pristine Mo(110), reaction MoO2Cl2 → MoO2Cl* + Cl* at a full inhibitor layer of pyrrole (bound by pyrrole → C4H4N* + ½ H2; 4.6 per nm²), in-plane cell area 1.54 nm²; r²SCAN+rVV10 (remark: not checked against measurements; the inhibitors move aside, over an unknown barrier; the top may be a constrained point on the way into the layer); ETS − E(separated reactants): -0.63 eV
gaseous GeMeBr, name: bromo(methyl)germanium; ωB97M-V without VV10//ωB97X-D3(BJ) (remark: not checked against measurements); static isotropic electronic polarizability α_iso: 10.4 Å^3
amorphous WO3 surface bearing 4.1 OH groups per square nanometer, a model of the native oxide on W metal, reaction MoOF4 → MoOF3* + F*, in-plane cell area 1.46 nm²; rev-vdW-DF2//r²SCAN+rVV10 (remark: not checked against measurements; one patch of a glass that a learned potential made; other bonds change too); energy of the adsorbed products relative to the separated reactants: -0.60 eV
amorphous Si3N4 with 4.3×10¹⁴ cm⁻² NH2 and 4.3×10¹⁴ cm⁻² NH, reaction N-H* + Ru(C6H6)(chd) → N-Ru(C6H6)(chd·H)* (Ru(C6H6)(chd) = (benzene)(1,3-cyclohexadiene)ruthenium), in-plane cell area 1.16 nm²; ωB97M-V//r²SCAN+rVV10 (remark: r2SCAN+rVV10 missed its lab check on barriers; a lower path may exist; its edge-sharing tetrahedra may be unusually reactive; one patch of a glass that a learned potential made; other bonds change too; the slab has a lower form); barrier height measured from the adsorbed state: 2.26 eV; ETS − E(separated reactants): 1.20 eV